crystal  space group  case  experiment  theory  remark  result
ZnBi2Se4  R3m  -  -  r2SCAN+rVV10  doubtful  conduction-band effective mass 0.79 mₑ
NbTaO$_{5}$  Immm, #71  -  -  hybrid DFT (HSE06)  -  computed E$_{g}$ 3.2 eV
NiV$_{8}$  I4/mmm, #139  -  -  r2SCAN+rVV10  -  ΔE$_{f}$ -0.1 eV/atom
NaHTe  P4/nmm  -  -  r2SCAN+D3(BJ)  -  ΔE$_{f}$ -0.5 eV/atom
CsCN  Pmmn, #59  -  -  DFT (r2SCAN)  -  θ$_{D}$ from the mean sound velocity 108.3 K
AlRu$_{5}$Nb$_{2}$  Pmmm, #47  -  -  DFT (r2SCAN)  -  V/N 15 Å³ per atom
CoLaGe$_{3}$  I4mm, #107  (001)-plane biaxial strain: +1%  -  DFT (r2SCAN)  -  electronic DOS in a window of about ±0.2 eV centered on the Fermi energy 0.372 states/eV per atom; strain energy 2.254 meV atom⁻¹; avg. in-plane stress (+ = tension) 1.989 GPa
PtMn$_{5}$  Cmmm, #65  +1.12% shear, axes [001] and [100]  -  DFT (PBEsol)  -  avg. NN distance r$_{NN}$ 2.482 Å; minimum distance from Pt to its nearest neighbors 2.538 Å; longest Pt bond length in the first coordination shell 2.591 Å
PtNiTe$_{10}$  C2/m, #12  (001)-plane biaxial strain: -2%  -  PBEsol+DMFT  -  largest long-lived d-shell local moment in the paramagnetic state 0.102 μ_B; instantaneous d-shell moment (maximum over sites) 1.014 μ_B; mass enhancement factor 1.063
GaAl4N2As3  I-4m2  -  -  DFT (r2SCAN)  -  elastic tensor component C$_{44}$ 75.05 GPa; isotropic Poisson ratio (VRH) 0.266; empirically estimated Vickers hardness 8.862 GPa; longitudinal sound speed in the polycrystalline material 6.587 km/s; aggregate shear-wave velocity V$_{S}$ 3.719 km/s; θ$_{D}$ from the mean sound velocity 480.5 K
La$_{3}$Te$_{2}$S$_{2}$  C2/m, #12  -  -  MS0  -  electronic DOS in a window of about ±0.2 eV centered on the Fermi energy 0.307 states/eV per atom
zinc-blende CdS  F$\bar{4}$3m, #216  -  CdS (P63mc): hole mass 0.8 m_e (density-of-states)  mTASK  -  hole effective mass (harmonic mean over directions) 0.443 mₑ